First-principles data

formula  space group  system  functional  remark  result
C-type Y₂O₃  -  Ga_Y, 8a site, 6-fold coordinated by O, average neighbour distance 2.28 Å, with elemental reservoirs  r2SCAN with HSE06 band edges  not checked against measurements  defect formation energy at mid-gap 5.71 eV; stable charge state q at midgap E_F 0.00 e
3R-MoS2  R3m  P on Mo's site, with the pure elements as reservoirs  rev-vdW-DF2 with HSE06 band edges  not checked against measurements  defect formation energy at mid-gap 4.76 eV; stable charge state q at midgap E_F -1 e
Ga1 In1 O4 Zn1  R3m, no. 160  Sc_Ga, Δμ_i = 0 for all elements, relative to the elemental phases  HSE06  a hybrid suits this metal reservoir poorly; not checked against measurements  defect formation energy at mid-gap -3.95 eV; stable charge state q at midgap E_F 0.00 e; defect formation energy ΔH_D,q (q = 0, E_F = E_V) -3.95 eV
2H-WSe₂  -  N_Se, Δμ_i = 0 for all elements, relative to the elemental phases  rev-vdW-DF2 with HSE06 band edges  not checked against measurements  defect formation energy at mid-gap 0.88 eV; stable charge state q at midgap E_F -1 e
4H-SiC  -  O_C, 2b site, 4 Si neighbours, mean distance 1.88 Å, μ_i = μ_i(elemental phase)  rev-vdW-DF2 with HSE06 band edges  not checked against measurements  defect formation energy at mid-gap -1.38 eV; stable charge state q at midgap E_F 2 e
ordered Ge₀.₂₅Si₀.₇₅  P4̄m2, no. 115  As_Ge, chemically ordered alloy, elemental reservoirs (Δμ_i = 0 for all species)  rev-vdW-DF2 with HSE06 band edges  not checked against measurements  defect formation energy at mid-gap 0.12 eV; stable charge state q at midgap E_F 1 e
alpha-Ga₂O₃  -  Si_O, Δμ_i = 0 for all elements, relative to the elemental phases  r2SCAN with HSE06 band edges  an unsure finite-size correction; not checked against measurements  defect formation energy at mid-gap 2.64 eV; stable charge state q at midgap E_F 6 e
zinc-blende GaSb  F-43m  Ge on Sb's site, with the pure elements as reservoirs  rev-vdW-DF2 with HSE06 band edges  an unsure finite-size correction; not checked against measurements  defect formation energy at mid-gap 0.08 eV; stable charge state q at midgap E_F -1 e
t-ZrO₂  -  Crᵢ, Δμ_i = 0 for all elements, relative to the elemental phases  HSE06  a lower state may be missing; a hybrid suits this metal reservoir poorly; not checked against measurements  defect formation energy at mid-gap -0.05 eV; stable charge state q at midgap E_F 3 e; defect formation energy ΔH_D,q (q = +4, E_F = E_V) -10.12 eV; defect formation energy ΔH_D,q (q = +3, E_F = E_V) -8.66 eV; defect formation energy ΔH_D,q (q = +2, E_F = E_V) -4.77 eV; defect formation energy ΔH_D,q (q = +1, E_F = E_V) -0.53 eV
Hf1 O2  Pca2₁, no. 29  Sr_Hf, Δμ_i = 0 for all elements, relative to the elemental phases  r2SCAN with HSE06 band edges  not checked against measurements  defect formation energy at mid-gap 3.95 eV; stable charge state q at midgap E_F -2 e
ZB indium phosphide  -  Er incorporated on the In sublattice, atoms exchanged with reservoirs of the pure elements  r2SCAN+rVV10 with HSE06 band edges  the guest's 4f shell is frozen; not checked against measurements  defect formation energy at mid-gap -1.33 eV; stable charge state q at midgap E_F 0.00 e
ordered PbZr₀.₅Ti₀.₅O₃  R3m, no. 160  C_O, site 9b, coordination Zr ×1, Ti ×1, Pb ×1, d_avg = 2.19 Å, μ_i = μ_i(pure element)  rev-vdW-DF2 with HSE06 band edges  an unsure finite-size correction; not checked against measurements  defect formation energy at mid-gap 5.48 eV; stable charge state q at midgap E_F 6 e
MgAl2O4 spinel  Fd-3m  interstitial Na, with the pure elements as reservoirs  r2SCAN with HSE06 band edges  a lower state may be missing; not checked against measurements  defect formation energy at mid-gap 2.20 eV; stable charge state q at midgap E_F 1 e
α-quartz SiO2  P3221  interstitial Ar, with the pure elements as reservoirs  rev-vdW-DF2 with HSE06 band edges  a lower state may be missing; not checked against measurements  defect formation energy at mid-gap 2.86 eV; stable charge state q at midgap E_F 0.00 e
zinc-blende ZnSe  F4̄3m, no. 216  Sb_Se, Δμ_i = 0 for all elements, relative to the elemental phases  rev-vdW-DF2 with HSE06 band edges  not checked against measurements  defect formation energy at mid-gap 2.55 eV; stable charge state q at midgap E_F -1 e
zinc-blende BP  -  Si_P, Δμ_i = 0 for all elements, relative to the elemental phases  r2SCAN with HSE06 band edges  not checked against measurements  defect formation energy at mid-gap 1.47 eV; stable charge state q at midgap E_F -1 e
FeSi-type RuSi  P2₁3, no. 198  O_Si, Δμ_i = 0 for all elements, relative to the elemental phases  r2SCAN with HSE06 band edges  an unsure finite-size correction; not checked against measurements  defect formation energy at mid-gap 1.47 eV; stable charge state q at midgap E_F 0.00 e
α-CaF₂  -  Naᵢ, Δμ_i = 0 for all elements, relative to the elemental phases  r2SCAN with HSE06 band edges  a lower state may be missing; not checked against measurements  defect formation energy at mid-gap -0.99 eV; stable charge state q at midgap E_F 1 e
ordered Ga₀.₁₂₅Al₀.₈₇₅N  Cm, no. 8  Ni_Ga, chemically ordered alloy, elemental reservoirs (Δμ_i = 0 for all species)  rev-vdW-DF2 with HSE06 band edges  not checked against measurements  defect formation energy at mid-gap 3.28 eV; stable charge state q at midgap E_F 0.00 e
ordered Hf₀.₅Zr₀.₅O₂  P1̄, no. 2  Bi_Zr, chemically ordered alloy, elemental reservoirs (Δμ_i = 0 for all species)  HSE06  a hybrid suits this metal reservoir poorly; not checked against measurements  defect formation energy at mid-gap 8.38 eV; stable charge state q at midgap E_F -1 e; defect formation energy ΔH_D,q (q = +1, E_F = E_V) 7.06 eV; defect formation energy ΔH_D,q (q = -1, E_F = E_V) 11.10 eV
alpha-Sb₂Te₃  -  S_Te, Wyckoff 6c, CN = 3 (Sb), d_avg = 3.00 Å, μ_i = μ_i(elemental phase)  r2SCAN+rVV10 with HSE06 band edges  an unsure finite-size correction; not checked against measurements  defect formation energy at mid-gap 0.05 eV; stable charge state q at midgap E_F 0.00 e
zinc-blende Ge₀.₅Si₀.₅  -  Auᵢ, Δμ_i = 0 for all elements, relative to the elemental phases  r2SCAN with HSE06 band edges  a lower state may be missing; not checked against measurements  defect formation energy at mid-gap 2.85 eV; stable charge state q at midgap E_F 1 e
tetragonal PbTiO₃  P4mm, no. 99  Co_Pb, Δμ_i = 0 for all elements, relative to the elemental phases  r2SCAN with HSE06 band edges  not checked against measurements  defect formation energy at mid-gap 1.28 eV; stable charge state q at midgap E_F 0.00 e
wurtzite InN  P6₃mc, no. 186  F_N, Δμ_i = 0 for all elements, relative to the elemental phases  r2SCAN with HSE06 band edges  an unsure finite-size correction; not checked against measurements  defect formation energy at mid-gap -4.70 eV; stable charge state q at midgap E_F 2 e
ordered In₀.₁₂₅Al₀.₈₇₅N  Cm, no. 8  Ta_Al, ordered alloy, Wyckoff 4b, NN: 4 N, d_avg = 1.90 Å, Δμ_i = 0 vs. pure elements  rev-vdW-DF2 with HSE06 band edges  not checked against measurements  defect formation energy at mid-gap 1.82 eV; stable charge state q at midgap E_F 2 e
hexagonal MoTe₂  -  Siᵢ, Δμ_i = 0 for all elements, relative to the elemental phases  r2SCAN+rVV10 with HSE06 band edges  a lower state may be missing; not checked against measurements  defect formation energy at mid-gap 1.14 eV; stable charge state q at midgap E_F 0.00 e
zinc-blende GaAs  F4̄3m, no. 216  Er_Ga, Δμ_i = 0 for all elements, relative to the elemental phases  HSE06  the guest's 4f shell is frozen; not checked against measurements  defect formation energy at mid-gap -0.21 eV; stable charge state q at midgap E_F 0.00 e; defect formation energy ΔH_D,q (q = 0, E_F = E_V) -0.21 eV
cubic diamond (C)  -  Sc_C, Δμ_i = 0 for all elements, relative to the elemental phases  rev-vdW-DF2 with HSE06 band edges  not converged with the cell's size; not checked against measurements  defect formation energy at mid-gap 11.21 eV; stable charge state q at midgap E_F -1 e
B-Ta₂O₅  -  Ce_Ta, Δμ_i = 0 for all elements, relative to the elemental phases  r2SCAN with HSE06 band edges  not checked against measurements  defect formation energy at mid-gap 0.69 eV; stable charge state q at midgap E_F -1 e
YAl3N4  Cm  Mg on Y's site, an ordered alloy, with the pure elements as reservoirs  HSE06  a hybrid suits this metal reservoir poorly; not checked against measurements  defect formation energy at mid-gap 1.04 eV; stable charge state q at midgap E_F -1 e; defect formation energy ΔH_D,q (q = +1, E_F = E_V) 1.20 eV; defect formation energy ΔH_D,q (q = 0, E_F = E_V) 1.94 eV; defect formation energy ΔH_D,q (q = -1, E_F = E_V) 2.91 eV
cristobalite-like GeSe₂  I4̄2d, no. 122  B_Ge, Δμ_i = 0 for all elements, relative to the elemental phases  HSE06  not checked against measurements  defect formation energy at mid-gap 0.56 eV; stable charge state q at midgap E_F -1 e; defect formation energy ΔH_D,q (q = +1, E_F = E_V) 0.90 eV; defect formation energy ΔH_D,q (q = -1, E_F = E_V) 1.80 eV
alpha-SnO  P4/nmm, no. 129  Mg_Sn, Δμ_i = 0 for all elements, relative to the elemental phases  r2SCAN+rVV10 with HSE06 band edges  an unsure finite-size correction; not checked against measurements  defect formation energy at mid-gap -2.14 eV; stable charge state q at midgap E_F 0.00 e